1. Y-Sc-Ir compound YScIr in Pnma, (001) surface plane, thickness t = 12.8 Å: HSEsol (remark: doubtful: it includes the strain energy of another functional's geometry) E_surf 1.25 J m-2
2. Ti-W-Co compound Ti4WCo3 in P4/mmm, (110) surface plane, thickness t = 8.5 Å: DFT-HSE06 (remark: doubtful: it includes the strain energy of another functional's geometry) E_surf 2.19 J m-2
3. Ca-Ni-Cu compound CaNi2Cu4 in I4/mmm, (101) surface plane, thickness t = 11.3 Å: DFT-PBEsol E_surf 1.79 J m-2
4. Pt3Ni4 in Immm, (010) surface, 8.9 Å film: MEAM (force field) E_surf 2.01 J m-2
5. scandium tin oxide (Sc3SnO) in P4/mbm, (101) surface plane, thickness t = 12.7 Å: DFT-r2SCAN E_surf 1.23 J m-2
6. W-Rh-Cu compound WRh2Cu in I4/mmm, (100) surface plane, thickness t = 5.8 Å: DFT-HSE06 (remark: doubtful: it includes the strain energy of another functional's geometry) E_surf 2.86 J m-2
7. Ge2 Pd3 Si1 Ti3(10-10) slab in P-62m, thickness t = 17.0 Å: HSEsol (remark: doubtful: it includes the strain energy of another functional's geometry) E_surf 2.34 J m-2
8. Ag-Cu-Al compound Ag2Cu7Al3 in Imm2, (010) surface plane, thickness t = 11.1 Å: DFT-r2SCAN E_surf 1.81 J m-2
9. Cu2 Ge1 Hg1 S1 Se3(010) slab in Cm, thickness t = 8.0 Å: DFT-HSE06 (remark: doubtful: it includes the strain energy of another functional's geometry) E_surf 0.37 J m-2
10. C2 N2 Nb1 Zr3(11-20) slab in R-3m, thickness t = 4.8 Å: DFT-PBEsol E_surf 3.30 J m-2
11. Pd-Zn-Al compound Pd5Zn4Al in P4/mmm, (110) surface plane, thickness t = 8.8 Å: DFT-PBEsol E_surf 1.34 J m-2
12. V-Ag-Al compound VAgAl2 in P4/mmm, (110) surface plane, thickness t = 7.8 Å: r²SCAN+D3(BJ)-ATM E_surf 1.80 J m-2
13. Nb-V-Mo compound Nb8V2Mo in C2/m, (100) surface plane, thickness t = 7.5 Å: DFT-r2SCAN E_surf 2.66 J m-2
14. Nb-Fe-Ni compound NbFeNi2 in I4/mmm, (100) surface plane, thickness t = 3.6 Å: DFT-PBEsol E_surf 2.74 J m-2
15. SrHN in Cmcm, (010) surface, 12.6 Å film: DFT-PBEsol E_surf 0.62 J m-2
16. K2TlVSe4 in I-42m, (100) surface, 7.8 Å film: revTPSS (remark: doubtful: it includes the strain energy of another functional's geometry) E_surf 0.16 J m-2